Relaxed structures from a DFT study of I in place of one Ta atom 3.3 Å below the N-terminated ε-TaN(10-11) surface

They can include metastable forms, forms that only their symmetry keeps from distorting, and reference structures, such as a clean host or a free molecule. Many lattices were held, and may come from another functional. Learned potentials proposed many of the starting structures, and made any amorphous part.

A slab (1 I, 45 N and 44 Ta atoms), relaxed in rev-vdW-DF2 with the first 33 atoms held:
90
Lattice="9.488 0 0 -3.4012 8.8574 0 0 0 25.2" pbc="T T F"
N 0.359 2.33 5.5
N 5.551 5.282 5.5
N 1.255 8.235 5.5
Ta 6.535 0.306 6.053
Ta 2.239 3.258 6.053
Ta -2.057 6.211 6.053
Ta 0.359 0.523 6.462
N 7.238 2.316 6.462
Ta 5.551 3.475 6.462
N 2.942 5.268 6.462
Ta 1.254 6.428 6.462
N -1.355 8.221 6.462
Ta 3.671 0.74 6.87
Ta -0.625 3.692 6.87
Ta 4.566 6.645 6.87
N 3.864 2.828 7.423
N -0.433 5.78 7.423
N 4.759 8.732 7.423
N 5.551 0.68 7.949
N 1.254 3.633 7.949
N 6.446 6.585 7.949
Ta 7.431 1.608 8.502
Ta 3.134 4.561 8.502
Ta -1.162 7.513 8.502
N 2.942 0.666 8.91
Ta 1.254 1.825 8.91
N -1.355 3.619 8.91
Ta 6.446 4.778 8.91
N 3.837 6.571 8.91
Ta 2.15 7.73 8.91
Ta 4.566 2.043 9.318
Ta 0.27 4.995 9.318
Ta 5.462 7.948 9.318
N -0.433 1.181 9.872
N 4.766 4.131 9.882
N 0.468 7.082 9.873
N 6.444 1.985 10.409
N 2.152 4.929 10.403
N -2.146 7.882 10.399
Ta -0.263 8.816 10.945
Ta 8.323 2.918 10.956
Ta 4.039 5.865 10.958
Ta 6.446 0.174 11.352
N 3.843 1.97 11.361
Ta 2.156 3.123 11.356
N -0.461 4.926 11.362
Ta -2.149 6.081 11.359
N 4.728 7.877 11.36
Ta 0.266 0.392 11.762
Ta 5.471 3.363 11.805
Ta 1.171 6.295 11.77
N 0.463 2.484 12.315
N 1.368 8.381 12.315
N 5.672 5.444 12.353
N 2.153 0.32 12.826
N 3.047 6.225 12.845
N 7.342 3.297 12.873
Ta 4.033 1.257 13.404
Ta -0.271 4.211 13.425
Ta 4.926 7.181 13.42
N 9.029 0.311 13.8
Ta 7.349 1.473 13.805
N 4.747 3.281 13.832
Ta 3.043 4.416 13.795
N 0.436 6.213 13.798
Ta -1.257 7.38 13.798
Ta 1.151 1.669 14.201
Ta 2.071 7.582 14.226
Ta 6.386 4.714 14.347
N 5.645 0.812 14.747
N 1.361 3.766 14.745
N 6.534 6.771 14.704
N 3.027 1.592 15.251
N -1.2 4.54 15.341
N 3.985 7.488 15.357
Ta 0.713 5.527 15.826
Ta 4.927 2.583 15.89
Ta 6.077 8.432 15.921
N 0.403 1.655 16.217
Ta 8.166 2.693 16.168
N 5.445 4.525 16.23
Ta -0.36 8.614 16.208
Ta 3.854 5.592 16.255
N 1.339 7.49 16.256
Ta 6.346 0.079 16.597
Ta 2.063 3.009 16.551
N 6.539 1.988 17.1
N 2.168 4.878 17.15
N -1.928 8.017 17.105
I 4.257 7.486 18.648

A slab (1 I, 45 N and 44 Ta atoms), relaxed in rev-vdW-DF2 with the first 33 atoms held:
90
Lattice="9.488 0 0 -3.4012 8.8574 0 0 0 25.2" pbc="T T F"
N 0.359 2.33 5.5
N 5.551 5.282 5.5
N 1.255 8.235 5.5
Ta 6.535 0.306 6.053
Ta 2.239 3.258 6.053
Ta -2.057 6.211 6.053
Ta 0.359 0.523 6.462
N 7.238 2.316 6.462
Ta 5.551 3.475 6.462
N 2.942 5.268 6.462
Ta 1.254 6.428 6.462
N -1.355 8.221 6.462
Ta 3.671 0.74 6.87
Ta -0.625 3.692 6.87
Ta 4.566 6.645 6.87
N 3.864 2.828 7.423
N -0.433 5.78 7.423
N 4.759 8.732 7.423
N 5.551 0.68 7.949
N 1.254 3.633 7.949
N 6.446 6.585 7.949
Ta 7.431 1.608 8.502
Ta 3.134 4.561 8.502
Ta -1.162 7.513 8.502
N 2.942 0.666 8.91
Ta 1.254 1.825 8.91
N -1.355 3.619 8.91
Ta 6.446 4.778 8.91
N 3.837 6.571 8.91
Ta 2.15 7.73 8.91
Ta 4.566 2.043 9.318
Ta 0.27 4.995 9.318
Ta 5.462 7.948 9.318
N -0.432 1.181 9.871
N 4.766 4.13 9.882
N 0.468 7.081 9.875
N 6.444 1.984 10.408
N 2.151 4.93 10.402
N -2.146 7.882 10.4
Ta -0.262 8.815 10.949
Ta 8.324 2.919 10.953
Ta 4.038 5.866 10.958
Ta 2.158 3.121 11.348
Ta 6.444 0.175 11.357
N 3.845 1.966 11.364
N -0.461 4.926 11.36
Ta -2.147 6.08 11.362
N 4.728 7.88 11.359
Ta 0.269 0.393 11.761
Ta 5.473 3.36 11.804
Ta 1.168 6.296 11.776
N 0.469 2.484 12.304
N 5.67 5.441 12.349
N 1.363 8.379 12.322
N 2.151 0.317 12.835
N 3.046 6.225 12.84
N 7.347 3.293 12.868
Ta 4.027 1.251 13.412
Ta -0.259 4.207 13.418
Ta 4.929 7.185 13.415
N 9.022 0.327 13.792
Ta 7.336 1.471 13.798
N 4.752 3.27 13.824
Ta 3.054 4.412 13.788
N 0.435 6.206 13.822
Ta -1.26 7.378 13.813
Ta 1.15 1.69 14.196
Ta 2.053 7.568 14.233
Ta 6.397 4.713 14.343
N 6.524 6.779 14.713
N 5.654 0.796 14.755
N 1.377 3.774 14.751
N 3.021 1.592 15.263
N -1.196 4.542 15.287
N 3.967 7.487 15.336
Ta 4.938 2.583 15.895
Ta 0.683 5.5 15.876
Ta 6.019 8.488 15.917
N 0.392 1.698 16.202
Ta 8.155 2.724 16.24
N 5.476 4.5 16.214
Ta 3.881 5.595 16.171
Ta -0.381 8.619 16.239
N 1.335 7.493 16.305
Ta 6.348 0.103 16.564
Ta 2.074 2.993 16.57
N 6.496 1.971 17.134
N 2.293 4.886 17.089
N -1.989 8.083 17.109
I -0.592 4.495 18.438

A slab (1 I, 45 N and 44 Ta atoms), relaxed in rev-vdW-DF2 with the first 33 atoms held:
90
Lattice="9.488 0 0 -3.4012 8.8574 0 0 0 25.2" pbc="T T F"
N 0.359 2.33 5.5
N 5.551 5.282 5.5
N 1.255 8.235 5.5
Ta 6.535 0.306 6.053
Ta 2.239 3.258 6.053
Ta -2.057 6.211 6.053
Ta 0.359 0.523 6.462
N 7.238 2.316 6.462
Ta 5.551 3.475 6.462
N 2.942 5.268 6.462
Ta 1.254 6.428 6.462
N -1.355 8.221 6.462
Ta 3.671 0.74 6.87
Ta -0.625 3.692 6.87
Ta 4.566 6.645 6.87
N 3.864 2.828 7.423
N -0.433 5.78 7.423
N 4.759 8.732 7.423
N 5.551 0.68 7.949
N 1.254 3.633 7.949
N 6.446 6.585 7.949
Ta 7.431 1.608 8.502
Ta 3.134 4.561 8.502
Ta -1.162 7.513 8.502
N 2.942 0.666 8.91
Ta 1.254 1.825 8.91
N -1.355 3.619 8.91
Ta 6.446 4.778 8.91
N 3.837 6.571 8.91
Ta 2.15 7.73 8.91
Ta 4.566 2.043 9.318
Ta 0.27 4.995 9.318
Ta 5.462 7.948 9.318
N -0.43 1.181 9.875
N 4.764 4.132 9.876
N 0.467 7.082 9.881
N 6.445 1.979 10.406
N 2.149 4.933 10.405
N -2.142 7.888 10.405
Ta 4.032 5.869 10.946
Ta 8.33 2.919 10.955
Ta -0.266 8.823 10.952
Ta 6.437 0.168 11.348
N 3.837 1.974 11.368
Ta 2.152 3.129 11.36
N -0.451 4.921 11.383
Ta -2.124 6.095 11.386
N 4.732 7.881 11.358
Ta 0.28 0.404 11.763
Ta 5.469 3.353 11.773
Ta 1.163 6.291 11.784
N 0.473 2.493 12.331
N 5.667 5.44 12.319
N 1.353 8.38 12.306
N 3.054 6.232 12.839
N 2.159 0.323 12.872
N 7.35 3.281 12.855
Ta 4.025 1.263 13.423
Ta 4.949 7.169 13.39
Ta -0.263 4.211 13.456
N 9.038 0.32 13.763
Ta 7.342 1.466 13.804
N 4.749 3.29 13.804
Ta 3.041 4.436 13.816
N 0.429 6.216 13.844
Ta -1.248 7.378 13.819
Ta 1.162 1.693 14.235
Ta 6.374 4.657 14.222
Ta 2.054 7.572 14.217
N 5.623 0.805 14.737
N 1.344 3.797 14.796
N 6.561 6.743 14.77
N 3.959 7.533 15.219
N 3.064 1.682 15.276
N -1.252 4.507 15.376
Ta 4.902 2.653 15.838
Ta 0.693 5.602 15.939
Ta 5.766 8.594 15.902
Ta 8.105 2.633 16.211
Ta 3.783 5.695 16.238
N 0.407 1.631 16.316
N 5.547 4.633 16.262
N 1.599 7.414 16.37
Ta 6.348 0.066 16.493
Ta 2.111 3.006 16.527
Ta 7.013 5.991 16.659
N 6.412 1.979 17.121
N 2.257 4.885 17.163
N 5.964 7.38 17.425
I -0.594 5.544 18.645

A slab (1 I, 45 N and 44 Ta atoms), relaxed in rev-vdW-DF2 with the first 33 atoms held:
90
Lattice="9.488 0 0 -3.4012 8.8574 0 0 0 25.2" pbc="T T F"
N 0.359 2.33 5.5
N 5.551 5.282 5.5
N 1.255 8.235 5.5
Ta 6.535 0.306 6.053
Ta 2.239 3.258 6.053
Ta -2.057 6.211 6.053
Ta 0.359 0.523 6.462
N 7.238 2.316 6.462
Ta 5.551 3.475 6.462
N 2.942 5.268 6.462
Ta 1.254 6.428 6.462
N -1.355 8.221 6.462
Ta 3.671 0.74 6.87
Ta -0.625 3.692 6.87
Ta 4.566 6.645 6.87
N 3.864 2.828 7.423
N -0.433 5.78 7.423
N 4.759 8.732 7.423
N 5.551 0.68 7.949
N 1.254 3.633 7.949
N 6.446 6.585 7.949
Ta 7.431 1.608 8.502
Ta 3.134 4.561 8.502
Ta -1.162 7.513 8.502
N 2.942 0.666 8.91
Ta 1.254 1.825 8.91
N -1.355 3.619 8.91
Ta 6.446 4.778 8.91
N 3.837 6.571 8.91
Ta 2.15 7.73 8.91
Ta 4.566 2.043 9.318
Ta 0.27 4.995 9.318
Ta 5.462 7.948 9.318
N -0.434 1.183 9.874
N 4.765 4.132 9.874
N 0.466 7.077 9.871
N 6.443 1.976 10.406
N 2.151 4.914 10.405
N -2.147 7.886 10.422
Ta -0.261 8.83 10.93
Ta 8.314 2.924 10.955
Ta 4.04 5.863 10.951
N 3.857 1.988 11.35
Ta -2.154 6.073 11.349
Ta 6.438 0.168 11.366
Ta 2.142 3.109 11.367
N -0.464 4.929 11.393
N 4.725 7.872 11.36
Ta 0.244 0.414 11.765
Ta 5.467 3.356 11.774
Ta 1.188 6.276 11.768
N 0.431 2.495 12.325
N 5.669 5.441 12.345
N 1.344 8.38 12.331
N 2.142 0.515 12.751
N 3.068 6.23 12.835
N 7.327 3.271 12.862
Ta 4.031 1.299 13.391
Ta -0.271 4.175 13.443
Ta 4.899 7.157 13.434
N 9.032 0.291 13.836
Ta 7.337 1.455 13.81
N 4.704 3.251 13.817
Ta 3.02 4.42 13.811
N 0.632 6.047 13.839
I -1.088 7.527 14.122
Ta 1.138 1.694 14.223
Ta 2.068 7.576 14.23
Ta 6.301 4.598 14.265
N 5.627 0.812 14.761
N 1.355 3.731 14.802
N 6.278 6.639 14.953
N 3.013 1.555 15.283
N -1.287 4.538 15.31
N 3.867 7.508 15.295
Ta 4.921 2.581 15.91
Ta 0.679 5.531 15.938
Ta 5.759 8.518 15.946
Ta 8.161 2.682 16.24
Ta 3.882 5.632 16.23
N 0.42 1.616 16.299
N 5.572 4.523 16.346
N 1.301 7.556 16.326
Ta -0.429 8.645 16.418
Ta 6.341 0.102 16.58
Ta 2.062 3.015 16.599
Ta -2.278 5.958 16.591
N 6.513 2.003 17.132
N 2.248 4.93 17.144
N -2.136 7.878 17.152

A slab (1 I, 45 N and 44 Ta atoms), relaxed in rev-vdW-DF2 with the first 33 atoms held:
90
Lattice="9.488 0 0 -3.4012 8.8574 0 0 0 25.2" pbc="T T F"
N 0.359 2.33 5.5
N 5.551 5.282 5.5
N 1.255 8.235 5.5
Ta 6.535 0.306 6.053
Ta 2.239 3.258 6.053
Ta -2.057 6.211 6.053
Ta 0.359 0.523 6.462
N 7.238 2.316 6.462
Ta 5.551 3.475 6.462
N 2.942 5.268 6.462
Ta 1.254 6.428 6.462
N -1.355 8.221 6.462
Ta 3.671 0.74 6.87
Ta -0.625 3.692 6.87
Ta 4.566 6.645 6.87
N 3.864 2.828 7.423
N -0.433 5.78 7.423
N 4.759 8.732 7.423
N 5.551 0.68 7.949
N 1.254 3.633 7.949
N 6.446 6.585 7.949
Ta 7.431 1.608 8.502
Ta 3.134 4.561 8.502
Ta -1.162 7.513 8.502
N 2.942 0.666 8.91
Ta 1.254 1.825 8.91
N -1.355 3.619 8.91
Ta 6.446 4.778 8.91
N 3.837 6.571 8.91
Ta 2.15 7.73 8.91
Ta 4.566 2.043 9.318
Ta 0.27 4.995 9.318
Ta 5.462 7.948 9.318
N -0.443 1.184 9.86
N 4.769 4.131 9.88
N 0.472 7.086 9.882
N 6.44 1.981 10.415
N 2.162 4.917 10.4
N -2.153 7.883 10.398
Ta 8.322 2.927 10.94
Ta 4.042 5.855 10.955
Ta -0.252 8.836 10.999
N 3.848 1.972 11.317
Ta 2.176 3.107 11.346
Ta 6.416 0.175 11.378
N -0.443 4.93 11.361
Ta -2.131 6.08 11.357
N 4.698 7.866 11.359
Ta 0.21 0.376 11.742
Ta 5.446 3.324 11.812
Ta 1.202 6.289 11.778
N 0.456 2.493 12.284
N 5.681 5.445 12.318
N 1.379 8.309 12.311
N 1.973 0.236 12.754
N 7.374 3.315 12.833
N 3.08 6.22 12.88
Ta -0.224 4.236 13.411
Ta 4.945 7.154 13.423
N 8.996 0.289 13.809
Ta 7.385 1.511 13.816
Ta 3.126 4.418 13.849
N 0.483 6.244 13.841
Ta -1.241 7.366 13.785
N 4.901 3.399 13.874
I 3.641 1.273 14.22
Ta 1.03 1.69 14.174
Ta 6.444 4.694 14.221
Ta 2.122 7.618 14.236
N 1.38 3.775 14.759
N 6.6 6.754 14.79
N 5.921 0.777 14.952
N -1.174 4.572 15.319
N 4 7.461 15.318
Ta 0.728 5.581 15.899
Ta 5.917 8.521 15.909
Ta 5.134 2.615 15.959
N 0.493 1.659 16.283
Ta 8.265 2.708 16.257
N 5.7 4.625 16.313
Ta 3.932 5.642 16.255
N 1.4 7.586 16.344
Ta -0.352 8.613 16.464
Ta 2.165 2.956 16.563
Ta -2.152 6.022 16.59
Ta 6.555 0.038 16.666
N 2.302 4.883 17.125
N 3.555 1.642 17.165
N 6.708 1.945 17.222
N -2.051 7.891 17.206
